DFT results

[r2SCAN] tetragonal RuCu2Zn5 (I4/mmm): largest local moment = 0.68 Bohr magnetons, magnetisation μ0M = 0.09 T, magnitude of the spin polarization at the Fermi level = 15 %, energy by which FM order is favored over the best competing order = 10 meV per magnetic atom
[r²SCAN+rVV10] tetragonal Sc2Mg3 (I4/mmm): largest local moment = 0.26 Bohr magnetons, magnetisation μ0M = 0.00 T, magnitude of the spin polarization at the Fermi level = 0.00 %, energy by which FM order is favored over the best competing order = -10 meV per magnetic atom
[r2SCAN] manganotapiolite (MnTa2O6): largest local moment = 4.13 Bohr magnetons, magnetisation μ0M = 0.00 T, energy by which FM order is favored over the best competing order = -9 meV per magnetic atom
[r2SCAN] tetragonal TiVAl2 (P4/mmm): largest local moment = 1.62 Bohr magnetons, magnetisation μ0M = 0.00 T, magnitude of the spin polarization at the Fermi level = 0.00 %, energy by which FM order is favored over the best competing order = -98 meV per magnetic atom